Compound, Case, Method, Remark, Result
"chlorine incorporated in place of oxygen in an amorphous oxide of In, Ga and Zn in the atomic ratio 5:1:3", "at an O site originally bonded to Zn at 2.10 Å, In at 2.10 Å, In at 2.12 Å, In at 2.33 Å, Fermi level at the conduction band minimum, against ½Cl2 and ½O2", DFT-HSE06, a learned potential made the glass; not checked against measurements; one site in one model, formation energy in charge state +1 1.38 eV
HfSiO4/Si(001) interface with a nearby oxygen vacancy, "5.7 Å into the amorphous HfSiO4 from interface 2, the lower (001) face of Si against HfSiO4, at a site bonded to 2 Si, Fermi level at the VBM of Si, against O2 molecules", DFT-HSE06, one site in one model; not checked against measurements, defect formation energy in charge state +1 5.67 eV; defect formation energy in charge state 0 4.82 eV
interstitial Cl in amorphous Ga-Zn oxide (Ga:Zn = 1:2), "at a site where it rests at charge -1 as a chloride ion, with Cl bonded to Zn at 2.41 Å, Zn at 2.42 Å, Zn at 2.47 Å, Fermi level at the conduction band minimum, against ½Cl2", HISS, a learned potential made the glass; not checked against measurements; one site in one model, formation energy in charge state -1 -2.27 eV
an O vacancy holding one H in amorphous InGaZnO4 of low density (4.75 g/cm³), "mean over sites, Fermi level at the conduction band minimum, against ½O2 and ½H2", HSE06 (relaxed in HSE06), a learned potential made the glass; not checked against measurements, formation energy in charge state +1 3.34 eV